DFT results

| Compound | System | Theory | Remark | Free-surface segregation energy from a substitutional site in bulk MoSi2 (negative if bound) (solute on the MoSi2 fracture surface) [eV] |
|---|---|---|---|---|
| P on the Si site at the coincidence interface between tetragonal MoSi$_2$(110) and Ti-terminated TiN(111) | one impurity atom per 0.71 nm², near-coincidence match of 4:9 surface cells, in-plane rotation 0.1°, misfit accommodated by straining TiN 0.9% and 0.6% | DFT-r2SCAN | not checked against measurements; an idealized interface, with no sites tried inside the TiN; the conductor would break within itself first | -0.43 |